PBEsol on HSE06 geometries gives a Si–vacancy defect pair (Si_Hf–V_O) in hafnium zirconate (space group Pc) (polar orthorhombic phase, Hf and Zr in alternate (001) planes, charge -1, spin 1/2, on the O site with 2 Hf and 1 Zr at a mean 2.11 Å, about C1 symmetry) a net unpaired spin on all hafnium atoms combined of 0.08 electrons, a net unpaired spin on all oxygen atoms combined of 0.32 electrons, a net unpaired spin on all silicon atoms combined of 0.41 electrons and a net unpaired spin on all zirconium atoms combined of 0.19 electrons.

PBEsol on HSE06 geometries predicts that a N–Sc defect pair (N_O–Sc_Hf) in orthorhombic hafnium dioxide (space group Pca21) (charge +1, spin 1/2, on the O site with 3 Hf at a mean 2.10 Å, about C1 symmetry) (remark: the electron may be partly the host's own) has a net unpaired spin on all hafnium atoms combined of 0.02 electrons, a net unpaired spin on all nitrogen atoms combined of 0.71 electrons, a net unpaired spin on all oxygen atoms combined of 0.27 electrons and a net unpaired spin on all scandium atoms combined of 0.01 electrons.

hybrid DFT (HSE06) predicts that a Hf–O defect pair (Hf_Zr–O_i) in baddeleyite (zirconium oxide) (charge -1, spin 1/2, about C1 symmetry) (remark: this charge is never the stable one) has a net unpaired spin on all hafnium atoms combined of -0.01 electrons, a net unpaired spin on all oxygen atoms combined of 1.04 electrons and a net unpaired spin on all zirconium atoms combined of -0.04 electrons.

DD-PBE0 on HSE06 geometries gives substitutional Sn on the Hf site (Sn_Hf) in hafnon (hafnium(IV) silicate) (charge -1, spin 1/2, about D2d symmetry) (remark: this charge is never the stable one) a net unpaired spin on all hafnium atoms combined of 0.01 electrons, a net unpaired spin on all oxygen atoms combined of 0.51 electrons, a net unpaired spin on all silicon atoms combined of 0.03 electrons and a net unpaired spin on all tin atoms combined of 0.45 electrons.